Calculated properties

Task: estimate the r2SCAN on HSE06 geometries result for the Lu_Hf-S_O associate in m-hafnia (charge 0, spin 1/2, on the O site with 3 Hf at a mean 2.08 Å, about C1 symmetry, nucleus: Hf with 6 O at 2.07 to 2.19 Å and 1 S at 2.46 Å, 2.46 Å from the atom with the most spin) (remark: this charge is never the stable one).
Answer: ∫(ρ↑ − ρ↓) dV over the atom's Voronoi cell -0.002 electrons

Q: What does PBEsol on HSE06 geometries give for a Ge-for-Si substitution adjacent to a vanadium-for-Si substitution in 4H-silicon carbide (4H polytype, charge 0, spin 1/2, on the hexagonal site of Si and the quasi-cubic site of Si, about Cs symmetry, nucleus: Si with 4 C at 1.86 to 1.89 Å, 3.13 Å from the atom with the most spin, mean of 2 alike)?
A: The ∫(ρ↑ − ρ↓) dV over the atom's Voronoi cell is 0.011 electrons.